Computed values

- H₃PO₄-induced splitting of Zr(OH)₃-OZr(OH)₃ (ZrO₂ model cluster) at its Zr–O bond under aqueous conditions, 3 added explicit waters, c(etchant) = 1 mol/L, via initial addition of the new group to the metal: ωB97M-V/SMD//B3LYP-D4 (remark: this method missed its lab check; the metal has fewer neighbors than in many solids, so may react far more easily than its film; the metal may hold too few waters; ωB97M-V's barriers on metals are below measured ones; forms with a further bridge, which can be much lower, were left out) gas-phase electronic energy component of the Gibbs free energy of activation at 25 °C 57.1 kJ mol⁻¹, continuum solvation contribution to the Gibbs energy of activation at 25 °C -0.6 kJ mol⁻¹, ZPE contribution to ΔG‡ at 25 °C -2.4 kJ mol⁻¹, thermal contribution to the activation enthalpy (excluding zero-point energy) at 25 °C -0.4 kJ mol⁻¹, activation entropy term −TΔS‡ at 25 °C 0.9 kJ mol⁻¹
- hafnium diboride (HfB₂) [P6/mmm], (101̄0) facet, AlB₂-type, stepped cut, 16.3 Å slab, 4.69 × 4.69 Å cell with a 96° angle, one face, Hf 1.44 Å deeper than the outermost atom: r²SCAN (remark: r2SCAN probably overstates the clean faces' magnetism) q_Bader 1.70 e, shortest hafnium-boron distance 2.315 Å
- otherwise H-terminated diamond (110) surface, reaction H(g) + CH3* → CH4(g) (abstraction by a radical) at a surface C atom, neighbouring C site occupied by H, cell area 1.07 nm²: HSE06-D3(BJ)//r²SCAN+rVV10 (remark: r2SCAN+rVV10 missed its lab check on barriers) activation energy from the adsorbed state 0.99 eV, saddle-point energy relative to the separated reactants 0.99 eV, reverse activation energy from the adsorbed products 2.93 eV, ΔE‡_overall, largest rise from any state to a subsequent one, desorption step included 0.99 eV
- the reaction Al(CH3)2Cl* → Al(CH3)Cl* + CH3* on Al/Rh-terminated RhAl(110) precovered with 7.9 CH3 per nm², 1.01 nm² cell: harmonic transition-state theory on RPBE//rev-vdW-DF2 (remark: may be too fast, as any rise to the separated fragments isn't counted; the reactant is unbound in this method, so this means little) log10 of the rate constant of the forward reaction in s⁻¹ at 200 °C -30.6, log10 of the rate constant of the forward reaction in s⁻¹ at 300 °C -23.6, log10 of the rate constant of the forward reaction in s⁻¹ at 400 °C -18.6
- amorphous indium-zinc oxide (1:3 In:Zn), In atom (bonded to 5 O at 2.06 to 2.19 Å), pristine, quenched model 7: HSE06 on r²SCAN geometries (remark: such values missed their lab check, which had only other elements; a learned potential made the glass) ¹¹⁵In nuclear quadrupole coupling constant (C_Q) 185 MHz
- bare Ni(111), reaction H2O → OH* + H* (dissociative adsorption), 0.83 nm² cell: rev-vdW-DF2//r²SCAN+rVV10 (remark: r2SCAN+rVV10 missed its lab check on barriers) activation energy from the adsorbed state 0.93 eV, saddle-point energy relative to the separated reactants 0.51 eV, activation energy of the reverse reaction 1.26 eV
- Ru(10-10) with 1.1 Cl per nm² on its terrace, etch step *RuO2Cl + *Cl → RuO2Cl2(g) (the Ru is an adatom, and takes Cl from the terrace), 0.92 nm² cell: r²SCAN+rVV10 (remark: not checked against measurements; r2SCAN+rVV10's magnetism here may be an artefact) ΔE‡ 0.55 eV, reverse activation energy from the adsorbed products 0.17 eV, max_(i<j) (Ej − Ei) along the reaction path, including desorption 8.20 eV
- the reaction Al(dmap)Cl* → AlCl* + dmap* on Al/Cu-terminated η2-CuAl(001) (axes b < c < a), dmap: 1-dimethylamino-2-propoxide: harmonic transition-state theory on rev-vdW-DF2 (remark: this method missed its lab check on barriers; DFT didn't follow the whole path) log10 of the rate constant of the forward reaction in s⁻¹ at 200 °C -0.9, log10 of the rate constant of the forward reaction in s⁻¹ at 300 °C 1.5, log10 of the rate constant of the forward reaction in s⁻¹ at 400 °C 3.2, log10 kb (s⁻¹ per site, unit coverages) at 300 °C 5.9